Calculated properties

When the recoil ejection of CuCl from the surface of Cl-modified Cu(111) (18.2 Cl nm⁻² added to the bare surface) (CuCl with its shared ligands kicked outward normal to the surface, its Cu bonded to 1 surface Cu and 3 surface Cl atoms, its Cl atoms making 2 bonds to surface Cu, Cu 1.75 Å under the uppermost atom, 0.66 nm², 0 K) is calculated with DFT-r2SCAN (remark: this method missed its lab check on differences between elements' cohesive energies), the frozen-atom removal energy (to take neutral CuCl far away with every atom frozen) is 3.69 eV.

When the etch step F2(g) → F (on a further Ge) + F (on the site's neighbour Ge and a further Si), with the surface's Ge-Si parted (the first reaction of F2 near the Ge-Ge back bond of (*Ge)(*Si)(*SiF)GeF) on (100) surface of Si₀.₅Ge₀.₅ in the 2×1 reconstruction with one F at each end of every dimer (near the site: one Ge that starts bonded to Si at 2.37, Ge at 2.43, Ge at 2.45 and Ge at 2.45 Å, 1.22 nm² cell) is calculated with r2SCAN+rVV10 (remark: this method missed its lab check on barriers; another bond may react more easily; no saddle was found; one random arrangement of the alloy; the barrier from the intact adsorbed state is unknown), the activation barrier (from the start of the path) is 0.00 eV.

When Cr_Ge in rutile GeO₂ (charge -1, spin 3/2, about D2h symmetry, nucleus: O with 2 Ge at 1.84 to 1.86 Å and 1 Cr at 1.94 Å, 1.94 Å from the atom with the most spin, mean of 4 alike) is calculated with DD-PBE0 on HSE06 geometries, the isotropic ¹⁷O hyperfine coupling a is 3.26 MHz, the axial ¹⁷O hyperfine coupling b (A∥ = a + 2b) is -1.42 MHz, the quadrupole coupling eQVzz/h of ¹⁷O is 6.95 MHz and the net spin on the atom (in its Voronoi cell) is 0.025 electrons.

We ran HISS on a C_O-Sn_Hf pair in monoclinic HfO₂ (on O bonded to 3 Hf at 2.08 Å on average, magnetization 1 μB per cell at charge +1 and 2 μB per cell at charge 0) (remark: one charge is never the lowest (negative U); the spin is unsure; such values missed their lab check) and found that its relaxation energy (charge +1, from the geometry of charge 0) is 2.56 eV.